DFT results

At the DFT (LDA) level, a Zr-for-vanadium substitution (Zr_V) in tetragonal Co₅V₄Sb₅ in I-4 (sublattice concentration 1/8) (remark: doubtful: it includes the strain energy of another functional's geometry) shows a substitution energy of -0.56 eV.
At the optB88-vdW level, Nb substituting for Al in B2 RuAl in Pm-3m (1 in 16) (remark: doubtful: it includes the strain energy of another functional's geometry) shows a substitution energy of -0.13 eV.
According to rVV10, a Nb-for-Re substitution (Nb_Re) (site 1 of 2) in trigonal ReMoS₂Te₂ in P3m1 (sublattice concentration 1/6) has a substitution energy of -3.29 eV.
At the DFT (r2SCAN) level, a Pb-for-Si substitution (Pb_Si) in tetragonal Pt₅Ba₂Si in I4mm (sublattice concentration 1/4) shows a substitution energy of 1.85 eV.
At the DFT (r2SCAN) level, Co substituting for Cu in MgPtCuIn in F-43m (1 in 8) shows a substitution energy of 0.33 eV.
At the hybrid DFT (HSE06) level, a Cu-for-Si substitution (Cu_Si) (site 1 of 2) in monoclinic SiO₂ in C2/c (sublattice concentration 1/12) shows a substitution energy of 11.59 eV.
At the DFT (r2SCAN) level, Si substituting for Ge in Ni5SnGe in P4/mmm (1 in 4) shows a substitution energy of -0.76 eV.
At the MACE-MPA-0 (machine-learned potential) level, an Y-for-Sr substitution (Y_Sr) in trigonal Bi₂SrO₆ in P-31m (sublattice concentration 1/6) shows a substitution energy of -2.05 eV.